Simulation summary

With HSE06, we obtain for the point defect Cu_Ga× (8-fold site) in MgCu5Ga2 in P4/mmm, no. 123 (32-atom host supercell, chemical potentials taken from the elemental phases) (remark: doubtful: it includes the strain energy of another functional's geometry) a formation energy of 0.63 eV.

With rev-vdW-DF2, we obtain for a 2D slab of Hf4NbS10 in C2/m, no. 12 (thickness of 2 layers) a work function of 5.63 eV.

Calculations on Cl substituting for Te (3-fold site) in a sheet of As2Te3 (8.33% Cl) with r2SCAN+D3(BJ) (remark: doubtful: the moment doesn't fit the electron count, so bands are partly filled on this k-mesh) yield a net spin magnetization integrated over the cell of 0.711 μB and a maximum atom-resolved spin moment of 0.061 μB.

With LDA, we obtain for MgLaGa2Al in I-4m2, no. 119 (remark: doubtful: it includes the strain energy of another functional's geometry) a formation energy from the elements of -0.50 eV per atom.